{"compound": "bare m-ZrO2(001) + 8.4 HF(ads)/nm² in a rearranged geometry", "system": "cell area 1.07 nm²", "method": "r²SCAN+rVV10", "remark": "a rebuilt layer, which a real surface needn't reach; from a provisional projection", "initial-state average ICOHP of the back bonds to Zr left unbroken, for surface O that gains 1 added H neighbours [eV]": -6.65, "avg. ICOHP (O–Zr back bonds, intact), after modification, surface O bound to 1 added H [eV]": -4.42}